When a Zn atom (bonded to 5 O; 2.50 Å from the defect) at interstitial H (charge -1; as a hydroxyl; nearest metals Zn at 2.3 Å, Zn at 2.5 Å, Zn at 2.7 Å, In at 2.7 Å and In at 2.7 Å) in amorphous In-Zn oxide (In:Zn = 1:3) is calculated with HSE06 on r2SCAN geometries (remark: such values missed their lab check; a learned potential made the glass; it may ionize in a larger cell; metals trap two of the electrons, and in HSE06 such forms are almost never as stable as charge +1), the quadrupole coupling C_Q of ⁶⁷Zn is -30.3 MHz.